Computed values

Crystal	Symmetry	Case	Method	Remark	Result
zinc-blende SZn	F-43m, No. 216	neutral zinc-site vacancy (V$_\text{Zn}$), 32-atom host supercell, S-rich regime	PBE	doubtful: it includes the strain energy of another functional's geometry	defect formation enthalpy ΔH$_{f}$ 2.2 eV
CaSeO4	I41/a	F substituting for O, 1 in 16	PBEsol	-	net spin magnetization integrated over the cell 1 μB; maximum spin magnetic moment on a single atom 0.164 μB
BiSbSe$_{4}$Sn	R3m, No. 160	2D sheet, 2-layer stack	r2SCAN+rVV10	doubtful	E$_{vac}$ − E$_{VBM}$ 5.5 eV
ClNZn$_{2}$	R3m, No. 160	2D sheet, 2-layer stack	PET-OMat-S+D3(BJ) (machine-learned potential)	-	cleaving energy 0.4 J m⁻²
GeSb$_{2}$Se$_{4}$	-	2D sheet	vdW-DF-C09	doubtful	electron affinity χ 4.9 eV
Ag$_{2}$GeS$_{3}$	Cmc2$_{1}$, No. 36	(010) facet, 7.0 Å thick layer	PBEsol	doubtful: it includes the strain energy of another functional's geometry	surface formation energy 0.3 J m⁻²
Al$_{4}$GeO$_{8}$	C2/m, No. 12	(001) facet, 15.2 Å thick layer	LAK	-	electron affinity χ 4.0 eV
AlCo	-	slab model of the (110) surface, ≈8 Å thick, Al → Pt substitution at the outermost Al sites	PBEsol	-	electronic DOS in a window of about ±0.2 eV centered on the Fermi energy 1.297 states/eV per atom; spin polarization P close to the Fermi level -64.39 %; maximum spin magnetic moment on a single atom 1.747 μB
anatase IrO$_{2}$	I4$_{1}$/amd, No. 141	-	r²SCAN	-	unit cell dimension a 3.886 Å; unit cell dimension c 9.577 Å
Chevrel-phase Mo6InSe8	R-3	Br substituting for Se (3-fold site), 1 in 16	PBEsol	-	ΔE$_{sub}$ -0.2 eV
antifluorite K$_{2}$O	-	neutral copper at an interstitial site (Cu$_\text{i}$), supercell size: 48 atoms	r²SCAN	-	largest displacement of a host atom 1.426 Å
AlGa$_{5}$N$_{6}$	P31m, No. 157	(10-10) facet, 4.8 Å thick layer	MACE-MPA-0 (machine-learned potential)	-	surface formation energy 1.6 J m⁻²
3R-MoS2	R3m	-	GW (G0W0@LDA)	-	theoretical band gap 1.2 eV
MoS$_{6}$W$_{2}$	Cm, No. 8	-	PBE+D3(BJ)	-	cell volume per atom 17 Å^3/atom
B$_{3}$NP$_{2}$	Imm2, No. 44	neutral phosphorus-on-boron antisite (P$_\text{B}$) (next to 2 N), supercell size: 30 atoms	PBEsol	-	theoretical maximum bandgap in the neighbourhood of the Fermi energy 0.842 eV; theoretical E$_{LUMO}$ − E$_{HOMO}$ 0.842 eV
GeMoSi	Pmn2$_{1}$, No. 31	(100) facet, 6.7 Å thick layer	PBE	-	work function Φ 4.7 eV